YNiZn11 (C2/m) by DFT-r2SCAN → theoretical band gap 0.00 eV